Computed values

PBE0-D3(BJ)//ωB97X-D3(BJ) run on the gas-phase dissociative electron attachment e⁻ + WOCl4(PMe3) → WOCl3(PMe3) + Cl⁻ (remark: not checked against measurements) finished: thermochemical threshold energy at 0 K = -1.30 eV
optB88-vdW//r²SCAN+rVV10 run on bare copper(111), MoCl5 adsorbed on a full inhibitor layer of acetic acid (bound by AcOH → C2H3O2* + ½ H2; 6.7 per nm²), less one molecule per cell,, slab cell with a surface area of 1.48 nm² (remark: not checked against measurements; it binds more strongly between the inhibitors; the adsorbed precursor is ionized, so this holds only at about one per cell) finished: molecular adsorption energy (negative if bound) = -1.35 eV
DFT (LDA) run on parallel bilayer of BN in Ab Ab stacking, 4 GPa pressure applied perpendicular to the layers, first letter is the lowest site, anion sites in capitals (remark: not checked against measurements) finished: energy (enthalpy) relative to Ab Bc stacking = 66.78 meV per unit cell, interlayer spacing between the facing atomic planes = 3.246 Å
HISS run on α-quartz SiO2 [P3221], interstitial F next to interstitial H, net spin 1 μB at charge +1 and 0 μB at charge 0, in a metastable form at charge 0 (remark: from an extrapolated curve; such barriers missed their lab check, and real ones can be far lower) finished: classical capture barrier from the configuration-coordinate curves (hole capture at charge 0) = 0.09 eV, Marcus capture barrier (hole capture at charge 0) = 0.10 eV
B2GP-PLYP-D3(BJ)//ωB97X-D3(BJ) run on the gas-phase dissociative ionization e⁻ + Sb(iPr)Cl2 → Sb(iPr)Cl + Cl⁺ + 2 e⁻ (remark: not checked against measurements) finished: thermochemical threshold energy at 0 K = 16.32 eV
r²SCAN+rVV10//rev-vdW-DF2 run on A15 trivanadium silicide finished: harmonic enthalpy of formation at 298 K = -0.521 eV/atom
DFT-r2SCAN run on Cl_i in a-In-Ga-O (In:Ga = 1:1), site average, EF at the conduction-band edge, referenced to ½Cl2 (remark: a learned potential made the glass; not checked against measurements) finished: formation energy (charge -1) = -0.50 eV
CCSD(T)//ωB97X-D3(BJ) run on the gas-phase ion-pair formation e⁻ + InBr3(CO) → InBr2(CO)⁺ + Br⁻ + e⁻ (remark: not checked against measurements) finished: thermochemical threshold energy at 0 K = 7.47 eV
rev-vdW-DF2 run on bare monoclinic HfO2(001), ordered monolayer of the amine C6H7N (R-NH2 → RNH2*, R = phenyl), 2.53 molecules per nm², 2 per cell (remark: not checked against measurements; includes a rearrangement of the surface) finished: reaction energy per molecule (from the uncoated surface and the gas, negative if favourable) = -1.81 eV, reaction energy per area (from the uncoated surface and the gas, negative if favourable) = -4.6 eV/nm²
HSE06 ΔSCF on r²SCAN geometries run on amorphous InZnO_x (In/Zn = 1/3), O atom (neighbours Zn at 1.98 Å (which has 4 O), In at 2.06 Å (5 O), Zn at 2.07 Å (4 O), In at 2.17 Å (5 O); 3.47 Å from the defect) at an O vacancy (charge +2; the missing O was bonded to 1 In and 3 Zn; nearest metals Zn at 1.7 Å, In at 2.0 Å, Zn at 2.6 Å, Zn at 3.1 Å and Zn at 3.2 Å) (remark: not checked against measurements; a learned potential made the glass; without the cell's charged background, about 0.2 eV higher per unit of positive charge) finished: core-level O 1s binding-energy shift (relative to its element's mean in the defect-free film) = -0.49 eV
optB88-vdW//rev-vdW-DF2 run on Ru(tmm)(CO)3 adsorbed on Ru(0001), tmm: trimethylenemethane (remark: the same calculation in rev-vdW-DF2 missed its lab check on binding energies; some starts fell apart, so it may be short-lived) finished: harmonic free energy of adsorption at 10 Pa (200 °C) = -1.89 eV, harmonic free energy of adsorption at 10 Pa (300 °C) = -1.59 eV, harmonic free energy of adsorption at 10 Pa (400 °C) = -1.30 eV
scalar-relativistic CCSD(T) run on pair of neutral Ne and Sc atoms in vacuum, ΔE = E_pair − ΣE_atom, lowest electronic state identified (remark: not checked against measurements) finished: interaction energy (1.5 Å apart) = 5.919 eV, interaction energy (1.6 Å apart) = 3.833 eV, interaction energy (1.8 Å apart) = 1.700 eV, interaction energy (2 Å apart) = 0.877 eV, interaction energy (2.2 Å apart) = 0.546 eV, interaction energy (2.4 Å apart) = 0.359 eV
r²SCAN+rVV10 run on GaN(0001), with three F for every four top Ga atoms, surface Ga atom (bonded to 3 N and F; 1.8 Å below the surface's top heavy atom; one of 6 alike) (remark: the slab has an unscreened polarization field) finished: shortest bond length Ga-N = 1.91 Å, longest bond length Ga-N = 1.95 Å, bond length Ga-F = 1.95 Å
DFT-r2SCAN run on amorphous mixed oxide of indium, gallium and zinc in the atomic proportions 1:3:6, Zn atom (bonded to 4 O; to 6 O without the defect; 3.50 Å from the defect) at an O vacancy (charge +2; the missing O was bonded to 2 In, 1 Ga and 1 Zn; nearest metals In at 2.0 Å, Zn at 2.2 Å, Ga at 2.3 Å, In at 2.7 Å and Zn at 3.3 Å) (remark: such values missed their lab check; a learned potential made the glass; includes a lasting rearrangement of the glass) finished: quadrupole coupling C_Q of ⁶⁷Zn = -20.7 MHz, field-gradient asymmetry η = 0.74
HSE06 (relaxed in HSE06) run on substitutional fluorine impurity (F_O) in amorphous In-Ga-Zn-O of composition In:Ga:Zn = 5:1:6, site: O, original neighbors: Zn 1.94 Å, Zn 1.97 Å, Zn 2.03 Å, In 2.10 Å, Fermi level: CBM, reference states: ½F2 and ½O2 (remark: a learned potential made the glass; not checked against measurements; one site in one model) finished: formation energy (charge +1) = -1.49 eV
ωB97M-V//ωB97X-D3(BJ) run on gaseous CoBr(CO)3, name: bromotricarbonylcobalt (remark: not checked against measurements) finished: anion vertical detachment energy = 2.40 eV
r²SCAN+rVV10 run on TiN(111) terminated by a full O overlayer where the next N plane would sit, with one H per three O, reaction O-H* + MoO2Br2 → O-MoOBr2(OH)*, slab cell with a surface area of 0.93 nm² (remark: not checked against measurements) finished: reaction energy (from the separated reactants to the adsorbed products) = -1.49 eV
DD-PBE0 run on diffusion of the B interstitial or interstitialcy along the Σ9 (221)[1-10] symmetric tilt grain boundary in diamond-cubic Si, charge state 0 (remark: not checked against measurements) finished: migration barrier (along [1-10]) = 1.24 eV, migration barrier (along [11-4]) = 1.45 eV
transition-state theory on rev-vdW-DF2//r²SCAN+rVV10 run on amorphous Al2O3 surface with an OH density of 7.2 nm⁻², reaction O-H* + HfI4 → O-HfI3* + HI, lateral cell area 1.11 nm², under 10 Pa of gas (remark: this method missed its lab check on sticking probabilities; a higher saddle may lie on the way; a lower path may exist; one patch of a glass that a learned potential made; other bonds change too; the slab has a lower form) finished: log10 of the reverse rate constant in s⁻¹ (250 °C) = 11.9, log10 of the reaction probability per collision (250 °C) = 0.0
ωB97M-V//ωB97X-D3(BJ) run on gaseous BFI2, name: fluorodiiodoborane finished: vertical ionization energy = 9.72 eV
rev-vdW-DF2 run on reaction Al(CH3)3* → Al(CH3)2* + CH3* on Al/Ni-terminated NiAl(110) precovered with 5.3 CH3 per nm², lateral cell area: 0.94 nm² (remark: the saddle has no imaginary mode on a rigid slab) finished: Al-C distance in the transition state (breaking bond) = 2.20 Å, net Bader charge on the adsorbate in the transition state = -0.12 e, zero-point correction to the forward barrier = -0.01 eV
a collision-limit estimate on ωB97M(2)//PBE0-D3(BJ) run on gas-phase reaction WO(OH)4 → WO(OH)3 + OH (remark: not checked against measurements) finished: log10 of an upper bound on the high-pressure rate constant in s⁻¹ (200 °C) = -25.4, log10 of an upper bound on the high-pressure rate constant in s⁻¹ (300 °C) = -17.8, log10 of an upper bound on the high-pressure rate constant in s⁻¹ (400 °C) = -12.4
ωB97M-V//ωB97X-D3(BJ) run on polar dissociation of an isolated ZrF3(OH) molecule to ZrF2(OH)⁺ and F⁻ by electron impact (remark: not checked against measurements) finished: thermochemical threshold energy at 0 K = 10.69 eV
r²SCAN-D4/SMD//B3LYP-D4 with no outer waters run on aqueous conversion of [In(C6H4O2)(OH)(H2O)3] (octahedral, singlet, ligand bound by 2 phenolic O) to [In(C6H4O2)(OH)(H2O)2] (trigonal bipyramidal, singlet, ligand bound by 2 phenolic O), balanced by liquid water; ligand, in any protonation state: catecholate (remark: not checked against measurements) finished: standard Gibbs energy change at 25 °C = 17.9 kJ/mol
rev-vdW-DF2//r²SCAN+rVV10 run on bare tungsten(110), reaction [C5H7O2]* + MoF6 → F* + [C5H7O2]MoF5* at a full inhibitor layer of acetylacetone (enol) (bound by Hacac → C5H7O2* + ½ H2; 2.7 per nm²), slab cell with a surface area of 1.48 nm² (remark: not checked against measurements; from a constrained structure, not a true saddle; its electronic state is in doubt; the adsorbed precursor is ionized, so this holds only at about one per cell) finished: activation barrier (from the adsorbed state) = 1.24 eV
DFT-r2SCAN run on w-GaN with Ca at 6.25% of the metal sites and charge-balancing vacancies at 2.08% of the N sites, fully relaxed, one Ga45Ca3N47 SQS, uniform switching through the layered hexagonal (P6_3/mmc) structure (remark: the same calculation in r2SCAN+rVV10 missed its lab check; real films switch at far lower fields) finished: intrinsic coercive field from the path's steepest slope (forward) = 40.7 MV/cm, intrinsic coercive field from the path's steepest slope (backward) = 41.0 MV/cm
CCSD(T)//ωB97X-D3(BJ) run on gas-phase dissociative electron attachment e⁻ + GeHMe2 → GeMe2⁻ + H (remark: not checked against measurements) finished: thermochemical threshold energy at 0 K = 1.76 eV
DFT-r2SCAN run on Si-doped GaAs (F-43m, 8.1×10²⁰ cm⁻³, 3.7% of As sites substituted), periodic neutral impurities, r2SCAN lattice of the undoped host finished: mean linear lattice strain if the cell were freed = -0.041 %, linear lattice strain per dopant density = -0.50 Å³
HSE06 + Boltzmann transport with a constant relaxation time run on Au2HfAl [Fm-3m], r2SCAN structure (remark: the same calculation in r2SCAN missed its lab check on Hall coefficients for a constant mean free path; the lattice has imaginary phonons at 295 K in one or more functionals) finished: ordinary weak-field Hall coefficient at 295 K (negative if electron-like) = -3.87 ×10⁻¹⁰ m³/C
DFT (LDA) run on 1L-GeS in the SnS-type phase, in a form with the polar displacement turned along the zigzag axis, on the polar form's lattice (remark: not checked against measurements) finished: energy relative to the polar form = 73.29 meV per 4-atom cell
DFT-HSE06 run on HfSiO4 [I41/amd], vacancy of O next to a vacancy of O, charge -1, spin 1/2, about C1 symmetry, nucleus: O with 1 Si at 1.62 Å and 2 Hf at 2.23 to 2.27 Å, 2.27 Å from the atom with the most spin (remark: this charge is never the stable one) finished: net p spin on the atom (in its PAW sphere) = 0.006 electrons
r²SCAN on r²SCAN+rVV10 geometries run on amorphous SiN:H network in which H makes up 20% of the atoms (Si44N62H26 cell), reaction Si-N + HF → Si-F + H-N of one molecule with one Si-N bond, attack at the Si of one SiN4 unit, 1.8 Å bond taken as typical, leaving N shared by 3 Si at 113° and 140° to this bond (remark: barely checked against measurements; the glass is a bond-switching model; probably about 0.2 eV too low, to judge by coupled cluster on molecules; the attacked bond doesn't fully break; a higher saddle may lie on the way) finished: transition-state energy (relative to the free gas and the empty glass) = 1.13 eV, activation barrier (from the molecule's lowest state beside the bond) = 1.22 eV